Simulation summary

[PBE0-D3(BJ)//ωB97X-D3(BJ)] gas-phase dissociative ionization e⁻ + SiCl2(NMe2) → SiCl2 + NMe2⁺ (rearranged) + 2 e⁻ (remark: not checked against measurements): thermochemical threshold energy at 0 K = 8.21 eV
[RPBE ΔSCF on r2SCAN+rVV10 geometries] bare Ni(111), Zn atom (in C2H5Zn; bonded to C, and to 3 Ni of the surface) of the adsorbed product of the step ZnEt2 → ZnEt* + Et*, coverage 1.20 per nm² (remark: not checked against measurements; the product may have lower forms): core-level Zn 2p3/2 binding-energy shift (relative to Zn bonded to 2 C in gaseous ZnEt2, after adding the adsorbate-free surface's work function) = -2.39 eV
[r2SCAN+rVV10] hydroxylated β-Ga2O3(010), with 5.8 terminal OH and 5.8 bridging OH per nm², reaction O-SnMe3* + H2O → O-SnMe2(OH)* + CH4 (co-reactant's ligand exchange; following O-H* + SnMe4 → O-SnMe3* + CH4; the grafted Sn is bonded to one O of the surface), 1.37 nm² cell: Bader charge of the reacting Sn atom at the transition state = 1.87 e, Bader charge of the reacting C atom at the transition state = -0.47 e, Bader charge of the reacting O atom at the transition state = -1.25 e, Bader charge of the reacting H atom at the transition state = 0.39 e
[ωB97M-V/C-PCM//B3LYP-D4] aqueous cleavage of the Ti-N bond of Ti(OOH)(OH)2-NHTi(OH)3 (a cluster model of titanium nitride in peroxide) by HF2⁻, pathway with the entering group first bound to the metal, at 1 M etchant with 3 more explicit waters (remark: this method missed its lab check; a structure keeps a stray imaginary mode; rough, as its top isn't a saddle; the metal has fewer neighbors than in many solids, so may react far more easily than its film; the metal may hold too few waters; ωB97M-V's barriers on metals are below measured ones; forms with a further bridge, which can be much lower, were left out): Gibbs energy barrier at 25 °C (largest rise from the reactants or any minimum reached first) = 16.3 kJ/mol, log10 of the Eyring rate per bond in s⁻¹ (25 °C, 1 mol/L of etchant) = 9.9
[harmonic transition-state theory on optB88-vdW//rev-vdW-DF2] dissociation of adsorbed CH2CHCHC into CHCHCHC* and H* on Al-terminated Ni2Al3(10-11) (remark: the same calculation in rev-vdW-DF2 missed its lab check on barriers): log10 of the forward rate constant in s⁻¹ (200 °C) = 4.7, log10 of the forward rate constant in s⁻¹ (300 °C) = 6.2, log10 of the forward rate constant in s⁻¹ (400 °C) = 7.2, log10 of the backward rate constant in s⁻¹ (300 °C, per site at unit coverages) = 5.3
[r2SCAN+rVV10] CaMgSi2O6 (amorphous), reaction Mg-O + NH3 → Mg-NH2 + H-O of one molecule with one Mg-O bond, typical site, 1.96 Å Mg–O bond between the attacked Mg (bonded to 4 O) and the leaving O (bonded to 1 Si, 1 Mg and 1 Ca, at 104° and 127° to the bond) (remark: this method missed its lab check on reaction energies; a learned potential made the glass; other bonds change too; the search is unsure in glasses with a metal; the attacked bond doesn't fully break): reaction energy (from the free gas and the empty glass, negative if favourable) = 1.41 eV
[GGA-PBEsol] β-Si3N4(10-10) with NH2 and NH coverages of 4.5 and 4.5 nm⁻², band of the wag of NH2 bonded to Si (mixed with the motion of the slab's own bonds; 6 modes per cell) at the reacting site before the step N-H* + HfCl4 → N-HfCl3* + HCl, slab model with a cell area of 1.3 nm² (remark: such values missed their lab check in r2SCAN+rVV10; less sure, as it couples to atoms that were held): harmonic wavenumber (intensity-weighted mean) = 714 cm-1
[r²SCAN] amorphous 2:3:1 indium-gallium-zinc oxide, O atom (bonded to 2 In and 1 Zn; 2.88 Å from the defect) at an O vacancy (charge +2; the missing O was bonded to 2 Ga and 1 Zn; nearest metals Ga at 2.0 Å, Zn at 2.1 Å, Zn at 2.7 Å, Ga at 3.2 Å and Ga at 3.2 Å) (remark: such values missed their lab check; a learned potential made the glass; includes a lasting rearrangement of the glass): quadrupole coupling C_Q of ¹⁷O = 6.47 MHz, field-gradient asymmetry η = 0.65
[r2SCAN-D4/SMD//B3LYP-D4 with 12 explicit outer waters] [Hf(H3SiO4)2(OH)2(H2O)2] = [Hf(H3SiO4)2(OH)3(H2O)]⁻ + H⁺ in aqueous solution, ligand, in any protonation state: silicate (remark: the same calculation in ωB97M-V/SMD missed its lab check; the method's mean absolute error on like measurements is 2.6 log units): pKa at 25 °C = 2.9
[G0W0@ωB97X-D3(BJ)//ωB97X-D3(BJ)] gaseous BMe(NH2)2, name: diamino(methyl)borane: binding energy of occupied level 1 (counted from the highest, with levels of like energy grouped) = 9.4 eV, binding energy of occupied level 2 (counted from the highest, with levels of like energy grouped) = 11.2 eV, binding energy of occupied level 3 (counted from the highest, with levels of like energy grouped) = 11.8 eV, binding energy of occupied level 4 (counted from the highest, with levels of like energy grouped) = 13.4 eV, binding energy of occupied level 5 (counted from the highest, with levels of like energy grouped) = 13.9 eV, binding energy of occupied level 6 (counted from the highest, with levels of like energy grouped) = 14.8 eV
[optB88-vdW//rev-vdW-DF2] reaction Al(iPr-amd)(C2H5)2* → Al(iPr-amd)(C2H5)* + C2H5* on Al/Cu-terminated η2-CuAl(001) (axes b < c < a), iPr-amd: N,N'-diisopropylacetamidinate (remark: the same calculation in rev-vdW-DF2 missed its lab check; the barrier may be too low, as DFT didn't follow the whole path): activation barrier from the adsorbed reactant = 0.23 eV, energy of the transition state relative to the gas-phase reactant = -1.29 eV
[HSE] rutile stannic oxide (P4_2/mnm, #136), defect pair of tin-site gallium and oxygen-site fluorine, charge +1, spin 1/2, about Cs symmetry, nucleus: Sn with 6 O at 2.05 to 2.09 Å, 4.86 Å from the atom with the most spin, mean of 2 alike: net spin on the atom (in its Voronoi cell) = 0.000 electrons
[LAK on r2SCAN geometries] a-GaZnO (Ga:Zn = 1:2), H atom (neighbours Zn at 1.66 Å (which has 3 O), Zn at 1.69 Å (2 O); nearest O at 2.63 and 2.93 Å) at an O vacancy holding one H (charge -1; as H on metal; the missing O was bonded to 1 Ga and 2 Zn; nearest metals Zn at 1.4 Å, Ga at 1.6 Å, Zn at 2.3 Å, Zn at 3.2 Å and Zn at 3.3 Å) (remark: such values missed their lab check, which had only other elements; a learned potential made the glass; metals trap two of the electrons, and in HSE06 such forms are almost never as stable as charge +1): quadrupole coupling C_Q of ²H = 0.065 MHz, field-gradient asymmetry η = 0.41
[r2SCAN on r2SCAN+rVV10 geometries] TiSi2O6 (amorphous), reaction Si-O + H2O → Si-OH + H-O of one molecule with one Si-O bond, average of 3 typical bonds (remark: barely checked against measurements; a learned potential made the glass; probably about 0.2 eV too low, to judge by coupled cluster on molecules; the search is unsure in glasses with a metal; at some sites the attacked bond doesn't fully break; at some sites a higher saddle may lie on the way): transition-state energy (relative to the free gas and the empty glass) = 1.28 eV
[rev-vdW-DF2] atomic Cl adsorbed on Co/Si-terminated CoSi(100) precovered with 2.6 acac per nm², 1.56 nm² cell, acac: acetylacetonate: net Bader charge on the adsorbate = -0.64 e, work function change on adsorption = 0.06 eV, highest harmonic wavenumber of the adsorbate = 221 cm-1
[HSE06+rVV10 on r2SCAN+rVV10 geometries] one Ta adatom on 6% biaxially tensile-strained free-standing monolayer 1H-MoS2 with two S vacancies, one on each face, as near as they can be (remark: the same calculation in r2SCAN+rVV10 missed its lab check): binding energy (at its deepest site, against the free atom, positive if bound) = 8.67 eV, energy relative to the free atom (at the transition state for passing through) = -7.52 eV, energy relative to an adatom on the pristine sheet (at its deepest site) = -2.13 eV, energy relative to an adatom on the pristine sheet (at the transition state for passing through) = -0.98 eV
[r2SCAN with semicore states] amorphous 1:3:6 indium-gallium-zinc oxide, O atom (bonded to 1 In and 3 Zn at 1.90 to 2.21 Å), defect-free, melt-quenched sample 8 (remark: such values missed their lab check; a learned potential made the glass): quadrupole coupling C_Q of ¹⁷O = -2.66 MHz
[r²SCAN] amorphous Al2O3 sandwiched between TaN(001) electrodes with 4.8 additional O atoms/nm², N atom (bonded to 4 Ta at 2.06 to 2.38 Å and 1 La at 2.48 Å; bonded to the added La; in the electrode's outer plane) at La on Ta's site (0.8 Å outside the electrode's outer plane) in a stack (remark: one small model of the interface; the stack has a lower, rebuilt form; includes a wider rearrangement of the stack; atoms move off their sites): Bader charge of N (ground state) = -1.71 e
[HSE] gallium(III) arsenide (GaAs), defect pair of gallium-site beryllium and an arsenic antisite on the gallium site, lowest-energy structure taken separately for each charge: change in formation energy at a hydrostatic volume change of -1.5% (charge +1, Fermi level at the valence band top) = -63 meV, change in formation energy at a hydrostatic volume change of +1.5% (charge +1, Fermi level at the valence band top) = 59 meV, change in formation energy at -2% biaxial strain in the (001) plane in the most favourable orientation (charge +1, Fermi level at the valence band top) = -29 meV, change in formation energy at +2% biaxial strain in the (001) plane in the most favourable orientation (charge +1, Fermi level at the valence band top) = 220 meV, change in formation energy at -1% strain under uniaxial stress along [110] in the most favourable orientation (charge +1, Fermi level at the valence band top) = 33 meV, change in formation energy at +1% strain under uniaxial stress along [110] in the most favourable orientation (charge +1, Fermi level at the valence band top) = 54 meV
[r2SCAN+rVV10] a shorted capacitor of polar (Pca21) Hf0.5Zr0.5O2 (001) between TaC(001) electrodes, 8 cation planes thick, ordered alloy, rock-salt TaC strained to fit the film, abrupt single-domain model, polarization counted from cubic fluorite, at the interface that the polarization points away from (remark: not checked against measurements; the electrode is strained by up to 5.3%; the film reconstructed here): areal density of contacts from the film's O to the electrode's Ta = 9.5 per nm², shortest length of contacts from the film's O to the electrode's Ta = 2.07 Å, mean length of contacts from the film's O to the electrode's Ta = 2.11 Å, areal density of contacts from the film's Hf to the electrode's C = 3.8 per nm², shortest length of contacts from the film's Hf to the electrode's C = 2.29 Å, mean length of contacts from the film's Hf to the electrode's C = 2.56 Å
[LC-ωPBE-D3(BJ)/SMD//B3LYP-D4] reaction in water in which H2SO5 oxidizes the Si–C bond of Si(OH)F2-CH3 (a molecular model of an organosilicate low-k material), stepwise oxidation mechanism, with 3 additional explicit waters, etchant as a preformed complex at 1 M (remark: this method missed its lab check; B3LYP-D4 and ωB97M-V disagree, so the saddle may be misplaced): Gibbs energy barrier at 25 °C (largest rise from the reactants or any minimum reached first) = 171.2 kJ/mol, log10 of the Eyring rate per bond in s⁻¹ (25 °C, 1 mol/L of preassociated etchant) = -17.2
[optB88-vdW//rev-vdW-DF2] SiH2OCH(CH3)2* dissociating to CH3CH(CH3)O* + SiH2* on Si/Ti-terminated C54 TiSi2(131) in the a < b < c axis convention (remark: the same calculation in rev-vdW-DF2 missed its lab check): activation barrier from the adsorbed reactant = 0.22 eV
[PBEsol on HSE06 geometries] aluminium nitride (AlN), aluminum-site manganese, charge +1, spin 3/2, about Cs symmetry, nucleus: Al with 4 N at 1.87 to 1.89 Å, 3.16 Å from the atom with the most spin, mean of 2 alike: quadrupole coupling eQVzz/h of ²⁷Al = -2.46 MHz, net spin on the atom (in its Voronoi cell) = 0.017 electrons
[PBEsol on r2SCAN geometries] molybdenum monophosphide (MoP) (P-6m2, #187), migration of the tungsten interstitial (remark: not checked against measurements; a lower path may be missing): migration barrier (within the (001) plane) = 0.49 eV, upper bound on the migration barrier (in all three dimensions) = 0.77 eV, solution energy at the highest saddle (against bulk W) = 8.62 eV, migration barrier as a true interstitial, never resting on a host atom's site = 0.45 eV
[B3LYP-D4/C-PCM] reaction of GeH(SiH3)2–SiH3 (model compound for SiGe) with HF and the H3O⁺ ion that cleaves the Ge–Si linkage in water, 3 extra explicit water molecules, etchant 1 M with components pre-complexed, dissociative route (remark: this method missed its lab check; ωB97M-V's barriers for Ge and SiGe are far above those from measured etch rates): Gibbs energy rise at 25 °C (between the two points that set ωB97M-V's barrier) = 188.1 kJ/mol
[transition-state theory with Eckart tunneling on PW6B95-D3(BJ)//ωB97X-D3(BJ)] gas-phase ligand exchange Sc(Me-amd)Cp2 + SiH3N(CH3)2 → Sc(N(CH3)2)Cp2 + SiH3N(C(CH3)(NCH3))(CH3), Me-amd: N,N'-dimethylacetamidinate (remark: not checked against measurements): log10 of the rate constant in cm³ molecule⁻¹ s⁻¹ (100 °C, high-pressure limit) = -26.2, log10 of the rate constant in cm³ molecule⁻¹ s⁻¹ (200 °C, high-pressure limit) = -24.2, log10 of the rate constant in cm³ molecule⁻¹ s⁻¹ (300 °C, high-pressure limit) = -23.0, log10 of the rate constant in cm³ molecule⁻¹ s⁻¹ (400 °C, high-pressure limit) = -22.1
[r²SCAN] calcium difluoride (CaF2) (Fm-3m, #225), defect pair of an interstitial hydrogen atom and calcium-site lanthanum, charge 0, C4v symmetry, local vibrational mode: the 2nd highest of 2, 2-fold degenerate: harmonic wavenumber = 968 cm-1, harmonic wavenumber (from the fewer displacements used to compare functionals) = 973 cm-1, harmonic wavenumber (D in place of the defect's H) = 703 cm-1
[harmonic transition-state theory on rev-vdW-DF2] the reaction Ir(C2H4)2(Cp)* → Ir(cyclo[CCHCHCHCH])(C2H4)2* + H* on Ir(111) (remark: this method missed its lab check on barriers; an adsorbate's ring lies on the surface, and has nearly left its metal; the barrier may be too low, as DFT didn't follow the whole path; no saddle, as the path falls straight to the products): log10 of the backward rate constant in s⁻¹ (300 °C, per site at unit coverages) = -11.8
[r²SCAN] copper dialuminide (CuAl2) (I4/mcm, #140), suspended (101)-oriented film, 0.75 nm in thickness,, 12-atomic-layer slab, Al-terminated on both sides, unrelaxed spacing of 0.34 Å to the subsurface Cu layer, ordered Cl adlayer of 4.3 atoms/nm² on the top surface (remark: this method missed its lab check on elements' work functions): work function (mean of the top and bottom faces) = 4.65 eV
[RPBE//rev-vdW-DF2] SiF4 adsorbed on the Ru/Si-terminated (110) facet of RuSi with CsCl-type structure at an Cl precoverage of 3.1 per nm², periodic surface cell of 0.97 square nanometres (remark: the same calculation in rev-vdW-DF2 missed its lab check on clean surfaces): adsorption energy (negative if bound) = 0.11 eV, change in adsorption energy from the clean surface (positive if weaker) = 0.01 eV
[r²SCAN] an O vacancy near the interface of SiO2 on the polar faces of 4H-SiC (model 3), 5.6 Å into the amorphous SiO2 from interface 1, the Si face, (0001), of 4H-SiC against SiO2, total charge 0, reaction: Si-Si + H2 → Si-H + H-Si (remark: one path at one site in one model; may include a change elsewhere in the stack; not checked against measurements): energy of the initial state relative to the neutral site alone and H2 in the gas = -0.02 eV, energy of the transition state relative to the neutral site alone and H2 in the gas = 1.91 eV, energy of the final state relative to the neutral site alone and H2 in the gas = -1.42 eV
[HSE06 ΔSCF on r2SCAN+rVV10 geometries] hydroxylated h-La2O3(0001) with 10.0 OH nm⁻², N atom (in C4H12N2Zr; bonded to 2 C and Zr; one of 2 alike) of the adsorbed product of the step O-H* + O-Zr(NMe2)3* → (O)2Zr(NMe2)2* + HNMe2 (earlier: Zr(NMe2)4 binds at O-H and loses NMe2 as HNMe2), adsorption density 0.83 nm⁻² (remark: its lab check passed, but had no case like this; one of several forms of this termination; the surface is metastable, as it has a lower form; the product may have lower forms; a little less sure, as it converged slowly): core-level N 1s binding energy (from the vacuum level of the adsorbate-free surface, calibrated to one measured line) = 400.95 eV